Simulation summary

crystal; space group; system; method; surface energy σ [J/m²]
AlB2-type ZrB2; P6/mmm; (10-11) surface; PBE; 2.86
(10-10)-oriented La2Tl surface; P63/mmc, hexagonal; -; PBE; 0.74